Relaxed structures from a DFT study of As on Ga's site at the P core of the perfect 60° dislocation in GaP (F-43m)

They can include metastable forms and reference structures, such as a clean host or a free molecule. Learned potentials proposed many of the starting structures, and made any amorphous part.

The defect in the dipole's cell (AsGa287P288, charge +2), relaxed in r2SCAN:
576
Lattice="18.2202 -18.9769 -0.8794 21.7806 18.9769 0.4988 0 0 15.4207" pbc="T T T"
P 23.852 -0.414 -0.229
P 22.124 -3.563 -0.001
Ga 17.647 -2.774 -0.013
Ga 24.342 -2.756 0.003
P 20.069 -6.721 0.146
Ga 22.288 -5.933 0.125
P 15.496 -3.62 0.077
P 19.85 -16.206 0.193
Ga 15.503 -15.417 0.247
Ga 22.131 -15.404 0.193
P 22.294 -13.034 0.219
Ga 24.562 -12.271 0.236
Ga 17.863 -12.249 0.246
P 17.906 -9.886 0.247
P 24.619 -9.878 0.213
Ga 20.121 -9.089 0.204
P 26.881 -6.653 0.188
Ga 15.644 -5.98 0.211
P 29.167 -3.296 0.173
P 15.65 -13.057 0.304
Ga 26.874 -9.076 0.25
Ga 29.134 -5.759 0.252
P 10.65 -0.63 0.31
Ga 13.525 -9.126 0.362
P 13.471 -6.792 0.365
Ga 11.194 -2.962 0.397
P 11.329 -9.895 0.484
Ga 31.625 -2.634 0.469
Ga 9.11 -6.126 0.593
P 38.895 -0.418 0.637
P 6.888 -6.775 0.695
P 9.091 -3.823 0.715
P 32.25 -0.313 0.705
Ga 34.562 0.425 0.666
Ga 4.986 -2.757 0.839
P 35.062 2.76 0.805
Ga 33.12 6.767 0.924
P 5.532 -0.432 1.028
Ga 1.171 0.426 1.013
Ga 30.907 3.812 0.965
P 30.896 6.108 1.022
Ga 7.853 0.304 1.054
P 8.473 2.629 1.108
P 28.749 3.006 1.118
Ga 28.672 9.883 1.124
P 10.884 5.755 1.197
Ga 26.502 6.81 1.197
P 13.133 9.078 1.231
P 26.466 9.136 1.216
Ga 10.875 3.301 1.265
P 24.341 5.953 1.307
Ga 13.128 6.656 1.285
P 19.877 9.082 1.33
Ga 15.39 9.875 1.304
Ga 22.095 9.887 1.306
P 22.149 12.249 1.335
P 15.452 12.266 1.308
Ga 24.364 13.066 1.296
P 15.641 2.741 1.424
Ga 17.866 3.557 1.443
Ga 24.469 3.603 1.364
P 17.7 5.92 1.361
Ga 19.922 6.718 1.356
Ga 17.724 13.035 1.352
P 17.919 15.404 1.412
P 24.538 15.424 1.373
Ga 20.205 16.215 1.42
P 13.852 -0.484 1.519
P 22.319 2.754 1.452
Ga 16.052 0.403 1.569
P 20.53 -0.421 1.675
P 27.162 -0.339 1.7
Ga 22.703 0.408 1.66
P 18.768 -3.573 1.937
Ga 20.957 -2.768 1.899
P 25.575 -3.513 1.974
Ga 14.36 -2.889 1.978
Ga 27.831 -2.655 2.029
Ga 29.073 0.872 1.962
Ga 18.782 -15.403 2.128
Ga 21.187 -12.242 2.147
P 21.241 -9.871 2.135
Ga 23.481 -9.087 2.131
P 16.752 -6.746 2.139
P 23.448 -6.706 2.068
Ga 18.943 -5.937 2.067
Ga 25.686 -5.897 2.091
P 16.54 -16.23 2.162
P 18.95 -13.039 2.167
Ga 14.597 -12.242 2.246
P 27.999 -9.924 2.192
Ga 16.811 -9.102 2.182
P 30.267 -6.619 2.209
P 14.614 -9.9 2.275
Ga 12.374 -6.049 2.312
P 12.254 -3.716 2.306
Ga 10.227 -9.161 2.433
Ga 32.558 -5.886 2.351
P 32.716 -3.498 2.403
P 10.201 -6.85 2.493
Ga 35.065 -2.752 2.465
Ga 5.84 -5.974 2.648
P 35.575 -0.416 2.582
Ga 37.862 0.404 2.573
P 5.923 -3.633 2.749
Ga 8.127 -2.974 2.693
Ga 31.364 0.692 2.675
Ga 34.101 3.643 2.752
P 34.175 5.972 2.831
P 2.217 -0.396 2.929
P 31.899 2.964 2.862
P 8.742 -0.706 3.013
Ga 4.507 0.417 2.962
P 5.006 2.755 2.995
Ga 7.346 3.484 3.038
P 7.461 5.875 3.047
Ga 29.805 6.837 2.972
P 29.774 9.147 3.03
Ga 27.653 3.764 3.066
P 27.61 6.075 3.108
Ga 9.745 6.62 3.115
Ga 12.008 9.924 3.139
P 12.168 2.636 3.206
P 14.306 5.894 3.234
Ga 23.234 6.739 3.239
P 16.522 9.082 3.24
P 23.186 9.093 3.226
Ga 25.38 9.911 3.16
P 25.412 12.252 3.209
Ga 12.566 0.287 3.343
P 25.574 2.805 3.298
Ga 14.417 3.514 3.309
P 21.041 5.923 3.288
Ga 16.55 6.705 3.276
Ga 18.764 9.872 3.259
P 18.827 12.241 3.276
Ga 21.068 13.045 3.273
P 21.265 15.408 3.337
Ga 23.512 16.241 3.317
P 19.007 2.752 3.393
Ga 21.198 3.564 3.366
P 17.177 -0.426 3.556
P 23.851 -0.414 3.627
Ga 19.367 0.399 3.556
Ga 25.984 0.48 3.582
Ga 17.63 -2.77 3.839
P 15.48 -3.611 3.936
P 22.123 -3.562 3.857
Ga 24.342 -2.757 3.859
P 19.852 -16.206 4.047
Ga 22.134 -15.407 4.047
P 20.069 -6.72 4.003
P 26.881 -6.652 4.042
Ga 22.287 -5.932 3.981
P 29.167 -3.295 4.029
Ga 15.503 -15.417 4.102
P 22.295 -13.036 4.073
Ga 24.564 -12.273 4.09
Ga 17.864 -12.25 4.103
P 17.907 -9.887 4.106
P 24.62 -9.878 4.067
Ga 20.121 -9.088 4.06
Ga 26.875 -9.075 4.103
Ga 15.64 -5.969 4.065
Ga 29.134 -5.758 4.107
P 10.645 -0.671 4.126
P 15.65 -13.057 4.16
Ga 13.525 -9.126 4.218
P 13.471 -6.793 4.223
P 11.328 -9.894 4.338
Ga 11.178 -2.935 4.258
Ga 31.626 -2.634 4.324
Ga 9.103 -6.139 4.45
P 38.9 -0.417 4.489
Ga 34.563 0.425 4.521
P 6.882 -6.785 4.55
P 9.092 -3.847 4.57
P 32.25 -0.312 4.56
Ga 4.976 -2.75 4.703
P 35.062 2.76 4.66
Ga 30.907 3.812 4.82
Ga 33.119 6.768 4.779
P 5.519 -0.428 4.896
Ga 7.849 0.316 4.919
Ga 1.179 0.424 4.864
P 30.895 6.108 4.877
P 8.481 2.639 4.965
P 28.749 3.005 4.973
Ga 28.667 9.876 4.98
Ga 10.891 3.342 5.095
P 10.878 5.784 5.066
Ga 13.126 6.669 5.139
Ga 26.5 6.807 5.052
P 13.134 9.088 5.087
P 26.462 9.131 5.071
Ga 24.467 3.601 5.22
P 17.698 5.919 5.215
P 24.339 5.95 5.162
Ga 19.919 6.717 5.211
P 19.877 9.082 5.186
Ga 15.392 9.881 5.159
Ga 22.094 9.887 5.162
P 22.147 12.248 5.191
P 15.454 12.271 5.164
Ga 17.726 13.037 5.207
Ga 24.362 13.066 5.153
P 24.532 15.424 5.232
P 13.864 -0.508 5.325
P 15.624 2.736 5.267
P 22.317 2.753 5.307
Ga 17.845 3.554 5.295
P 17.921 15.406 5.267
Ga 20.208 16.216 5.274
Ga 16.013 0.384 5.442
P 20.519 -0.419 5.526
Ga 22.694 0.407 5.512
P 27.161 -0.34 5.556
P 18.759 -3.569 5.79
P 25.575 -3.514 5.83
Ga 14.344 -2.813 5.834
Ga 20.949 -2.766 5.753
Ga 29.072 0.871 5.819
P 23.448 -6.705 5.924
Ga 18.938 -5.932 5.921
Ga 25.686 -5.899 5.948
Ga 27.83 -2.656 5.885
P 16.54 -16.229 6.017
Ga 18.783 -15.403 5.983
P 18.95 -13.038 6.023
Ga 21.188 -12.242 6.001
P 21.241 -9.87 5.99
Ga 16.808 -9.097 6.037
Ga 23.481 -9.087 5.985
P 16.748 -6.741 5.994
Ga 14.597 -12.242 6.101
P 14.614 -9.9 6.131
P 27.996 -9.911 6.051
P 30.268 -6.615 6.066
Ga 12.37 -6.038 6.166
Ga 32.559 -5.884 6.207
P 12.257 -3.714 6.153
Ga 10.226 -9.162 6.289
P 10.201 -6.854 6.349
P 32.717 -3.497 6.258
Ga 35.066 -2.751 6.32
P 35.577 -0.415 6.437
Ga 37.864 0.404 6.426
Ga 5.841 -5.971 6.502
Ga 8.138 -2.97 6.538
Ga 31.364 0.691 6.53
P 5.931 -3.63 6.603
Ga 34.101 3.643 6.607
P 31.899 2.964 6.717
P 34.175 5.972 6.686
P 2.209 -0.396 6.789
Ga 4.494 0.417 6.82
Ga 29.804 6.835 6.828
P 8.761 -0.701 6.864
P 5.004 2.755 6.851
Ga 7.346 3.485 6.884
Ga 27.652 3.762 6.921
P 7.46 5.878 6.903
P 29.773 9.144 6.885
P 12.168 2.623 7.041
P 27.609 6.073 6.963
Ga 9.74 6.641 6.969
Ga 12.009 9.93 6.994
Ga 25.379 9.911 7.015
Ga 12.601 0.256 7.139
Ga 14.406 3.511 7.149
P 14.305 5.895 7.085
P 21.041 5.924 7.143
Ga 16.547 6.705 7.129
Ga 23.233 6.74 7.094
P 16.522 9.083 7.094
P 23.186 9.093 7.082
Ga 18.764 9.872 7.113
P 18.826 12.241 7.132
P 25.413 12.253 7.064
Ga 21.067 13.044 7.128
P 19.002 2.753 7.244
P 25.573 2.804 7.153
Ga 21.193 3.565 7.22
P 21.262 15.408 7.193
Ga 23.507 16.241 7.175
P 17.187 -0.421 7.414
Ga 19.367 0.401 7.417
Ga 25.979 0.479 7.437
P 23.845 -0.414 7.482
P 22.118 -3.562 7.711
Ga 17.621 -2.763 7.694
Ga 24.338 -2.757 7.714
Ga 22.284 -5.931 7.836
P 15.471 -3.601 7.779
P 19.85 -16.207 7.903
Ga 22.131 -15.405 7.899
P 22.295 -13.035 7.929
Ga 24.563 -12.27 7.942
P 24.62 -9.877 7.924
Ga 20.119 -9.086 7.915
P 20.065 -6.718 7.858
P 26.881 -6.652 7.901
Ga 15.634 -5.954 7.917
P 29.167 -3.295 7.884
Ga 15.503 -15.416 7.958
P 15.649 -13.056 8.016
Ga 17.863 -12.246 7.958
P 17.904 -9.882 7.962
Ga 26.874 -9.074 7.963
Ga 29.134 -5.758 7.964
P 10.666 -0.653 7.977
Ga 13.525 -9.124 8.072
P 13.471 -6.793 8.074
Ga 11.182 -2.925 8.097
P 11.329 -9.897 8.193
Ga 31.626 -2.634 8.18
Ga 9.103 -6.134 8.301
P 38.894 -0.418 8.347
P 6.883 -6.784 8.404
P 9.097 -3.842 8.422
P 32.251 -0.312 8.415
Ga 34.564 0.426 8.376
P 35.063 2.76 8.516
Ga 4.978 -2.75 8.554
Ga 33.12 6.766 8.634
P 5.521 -0.428 8.75
Ga 1.171 0.425 8.721
Ga 30.907 3.811 8.675
P 30.896 6.107 8.732
Ga 7.856 0.307 8.762
P 8.478 2.637 8.814
P 28.749 3.005 8.828
Ga 28.667 9.877 8.834
Ga 10.883 3.345 8.909
P 10.876 5.786 8.913
Ga 26.5 6.807 8.907
P 13.134 9.087 8.942
P 26.462 9.131 8.926
P 24.338 5.95 9.017
Ga 13.125 6.668 8.987
P 19.876 9.081 9.041
Ga 15.392 9.88 9.013
Ga 22.093 9.887 9.017
P 22.147 12.248 9.046
P 15.453 12.27 9.02
Ga 24.362 13.066 9.008
P 15.622 2.736 9.114
Ga 17.843 3.553 9.146
Ga 24.467 3.601 9.074
P 17.697 5.919 9.068
Ga 19.918 6.717 9.066
Ga 17.725 13.037 9.062
P 17.92 15.405 9.123
P 24.534 15.423 9.087
Ga 20.205 16.215 9.131
P 13.864 -0.51 9.195
P 22.316 2.752 9.16
Ga 16.011 0.385 9.292
P 20.517 -0.42 9.386
P 27.161 -0.34 9.409
Ga 22.693 0.406 9.371
P 18.755 -3.568 9.644
Ga 20.946 -2.766 9.609
P 25.574 -3.513 9.684
Ga 14.345 -2.809 9.683
Ga 27.83 -2.656 9.739
Ga 29.073 0.87 9.671
Ga 18.783 -15.403 9.838
P 21.241 -9.87 9.844
Ga 23.48 -9.086 9.841
P 16.741 -6.73 9.849
P 23.447 -6.705 9.778
Ga 18.935 -5.93 9.777
Ga 25.685 -5.897 9.803
P 16.54 -16.23 9.872
P 18.95 -13.038 9.877
Ga 21.187 -12.241 9.856
P 27.998 -9.923 9.911
Ga 16.805 -9.089 9.894
P 30.267 -6.619 9.922
Ga 14.596 -12.239 9.958
P 14.612 -9.896 9.988
Ga 12.37 -6.04 10.015
P 12.261 -3.717 9.994
Ga 10.227 -9.164 10.142
Ga 32.558 -5.886 10.062
P 32.716 -3.498 10.114
P 10.202 -6.857 10.199
Ga 35.065 -2.752 10.176
P 35.575 -0.416 10.293
Ga 37.862 0.404 10.283
Ga 5.842 -5.972 10.354
Ga 8.139 -2.974 10.386
Ga 31.364 0.691 10.385
P 5.931 -3.631 10.456
Ga 34.101 3.644 10.463
P 34.175 5.973 10.542
P 2.204 -0.396 10.644
P 31.899 2.964 10.572
P 8.757 -0.703 10.727
Ga 4.487 0.419 10.665
P 5 2.756 10.705
Ga 7.339 3.489 10.723
Ga 29.804 6.835 10.683
P 29.773 9.144 10.739
Ga 27.652 3.763 10.776
P 7.458 5.878 10.759
P 27.609 6.073 10.818
Ga 9.741 6.622 10.824
Ga 12.53 0.289 10.92
P 12.16 2.641 10.873
P 14.305 5.891 10.939
Ga 23.233 6.739 10.949
P 16.521 9.081 10.949
P 23.186 9.093 10.937
Ga 12.008 9.924 10.851
Ga 25.38 9.911 10.869
P 25.413 12.253 10.919
P 25.573 2.804 11.007
Ga 14.413 3.51 10.995
P 21.04 5.923 10.997
Ga 16.549 6.702 10.982
Ga 18.763 9.87 10.968
P 18.826 12.24 10.987
Ga 21.067 13.044 10.984
P 21.262 15.407 11.049
Ga 23.507 16.24 11.029
P 19.005 2.751 11.095
Ga 21.196 3.564 11.073
P 17.177 -0.426 11.271
P 23.85 -0.414 11.336
Ga 19.366 0.4 11.278
Ga 25.983 0.48 11.291
P 15.464 -3.586 11.641
P 22.122 -3.563 11.564
Ga 17.625 -2.766 11.553
Ga 24.34 -2.757 11.568
P 20.067 -6.719 11.71
Ga 22.286 -5.932 11.69
P 29.167 -3.296 11.739
P 19.85 -16.206 11.758
Ga 15.503 -15.417 11.812
Ga 22.132 -15.405 11.756
P 22.294 -13.035 11.784
Ga 24.561 -12.272 11.799
Ga 17.863 -12.248 11.812
P 17.905 -9.884 11.813
P 24.619 -9.878 11.779
Ga 20.12 -9.087 11.77
Ga 26.874 -9.075 11.817
P 26.88 -6.652 11.754
Ga 15.629 -5.949 11.778
Ga 29.134 -5.759 11.818
P 10.663 -0.663 11.838
P 15.65 -13.056 11.87
Ga 13.523 -9.119 11.93
P 13.465 -6.784 11.933
Ga 11.191 -2.937 11.93
P 11.328 -9.893 12.05
Ga 31.625 -2.634 12.035
Ga 9.107 -6.143 12.151
P 38.895 -0.418 12.202
Ga 34.562 0.425 12.232
P 6.885 -6.784 12.258
P 9.108 -3.85 12.264
P 32.249 -0.313 12.271
Ga 4.977 -2.755 12.406
P 35.062 2.76 12.371
Ga 30.907 3.812 12.53
Ga 33.12 6.769 12.49
P 5.501 -0.427 12.604
Ga 7.81 0.32 12.591
Ga 1.172 0.426 12.578
P 30.896 6.109 12.588
P 8.456 2.635 12.669
P 28.749 3.007 12.683
Ga 10.85 3.301 12.732
Ga 28.669 9.877 12.688
P 10.881 5.755 12.785
Ga 13.127 6.654 12.843
Ga 26.501 6.807 12.762
P 13.132 9.076 12.799
P 26.463 9.132 12.781
Ga 24.468 3.602 12.929
P 17.697 5.915 12.923
P 24.339 5.951 12.872
Ga 19.919 6.715 12.921
P 19.876 9.08 12.896
Ga 15.39 9.874 12.869
Ga 22.093 9.886 12.872
P 22.148 12.247 12.902
P 15.451 12.266 12.875
Ga 17.724 13.034 12.917
Ga 24.363 13.065 12.863
P 24.533 15.423 12.942
P 15.635 2.729 12.963
P 22.318 2.753 13.015
Ga 17.859 3.551 13
P 17.919 15.403 12.978
Ga 20.205 16.215 12.986
P 13.859 -0.513 13.057
P 20.528 -0.421 13.238
Ga 16.05 0.391 13.171
Ga 22.701 0.408 13.224
P 27.162 -0.339 13.265
P 18.764 -3.572 13.497
P 25.575 -3.513 13.539
Ga 20.955 -2.768 13.463
Ga 29.073 0.872 13.528
P 23.448 -6.706 13.633
Ga 18.941 -5.936 13.631
Ga 14.357 -2.849 13.578
Ga 27.831 -2.656 13.594
P 16.54 -16.23 13.727
Ga 18.782 -15.403 13.693
P 18.95 -13.039 13.732
Ga 21.187 -12.241 13.712
P 21.241 -9.871 13.699
Ga 16.808 -9.098 13.745
Ga 23.48 -9.087 13.696
P 16.748 -6.74 13.698
Ga 25.686 -5.897 13.658
Ga 14.597 -12.241 13.811
P 14.613 -9.899 13.84
P 27.997 -9.923 13.762
P 30.267 -6.62 13.776
Ga 12.367 -6.038 13.879
Ga 32.557 -5.887 13.917
P 12.247 -3.702 13.856
Ga 10.227 -9.161 14
P 32.716 -3.499 13.969
Ga 35.064 -2.752 14.031
P 10.199 -6.851 14.059
P 35.575 -0.416 14.148
Ga 37.862 0.404 14.138
Ga 5.849 -5.967 14.208
Ga 8.162 -2.978 14.223
Ga 31.364 0.692 14.241
P 5.946 -3.622 14.306
Ga 34.101 3.643 14.318
P 31.899 2.964 14.428
P 34.175 5.972 14.397
P 8.783 -0.685 14.547
P 2.206 -0.396 14.501
Ga 4.489 0.421 14.531
Ga 29.805 6.837 14.538
P 5.002 2.757 14.563
Ga 7.341 3.489 14.598
Ga 27.653 3.764 14.632
P 7.457 5.878 14.615
P 29.774 9.147 14.595
P 27.61 6.075 14.673
Ga 9.739 6.625 14.682
Ga 12.008 9.923 14.705
Ga 25.383 9.914 14.724
P 12.2 2.591 14.763
P 14.298 5.872 14.797
Ga 16.549 6.693 14.839
Ga 23.236 6.741 14.804
P 16.517 9.073 14.805
P 23.189 9.095 14.792
Ga 18.761 9.866 14.824
P 18.824 12.237 14.842
P 25.418 12.257 14.774
Ga 21.066 13.042 14.838
As 12.655 0.224 14.921
P 25.574 2.805 14.863
Ga 14.478 3.495 14.87
Ga 21.201 3.566 14.93
P 21.043 5.925 14.853
P 21.261 15.406 14.904
Ga 23.507 16.24 14.884
P 19.009 2.753 14.955
P 17.206 -0.429 15.126
Ga 19.389 0.403 15.13
Ga 25.985 0.481 15.147
